KAgTa2O6 (space group R32) by MACE-MPA-0 (machine-learned potential) (remark: doubtful) → lowest optical phonon frequency at Γ (imaginary shown as negative) 59.95 cm⁻¹
LaLuAl2O6 (space group I-42m), -0.75% biaxial strain in the (001) plane by PBE → ε_⊥ (normal to the (001) plane) 0.572 %
Co3Pt2Ni3 (space group Pm), +3% uniaxial strain along [010] by EAM (force field) → E_strained − E_unstrained 4.485 meV/atom, longitudinal stress in uniaxial tension (+) or compression (−) 3.857 GPa
Sr2VPtO6 (space group P4/mmm) by LAK (remark: doubtful) → density of states within about 0.2 eV of the Fermi energy 0.192 states/eV per atom, spin polarization P close to the Fermi level 57.23 %, highest spin moment of any atom 0.625 μB
Ga3AlAs4 (space group Pmm2), +3% uniaxial strain along [100] by PBEsol → first-shell As bond distance (max.) 2.480 angstrom, mean lateral strain ε_lat -0.723 %
PbFCl (space group P4/nmm), on the lattice of BaFCl by r²SCAN (remark: without LO-TO splitting) → highest Γ-point phonon frequency 261 cm⁻¹
KScNb2O6 (space group P4/mmm), at 15 GPa by PBE → unit-cell parameter a 3.919 angstrom, c-axis lattice parameter 7.768 angstrom, theoretical density 5.092 g/cm^3, average nearest-neighbor distance 2.099 angstrom, distance from scandium to the closest atom in its first coordination shell 2.622 angstrom, first-shell Sc bond distance (max.) 2.771 angstrom
Ga4Sb3Bi (space group P-43m), +0.8% biaxial strain in the (001) plane by PBE → volume 31.1 Å³/atom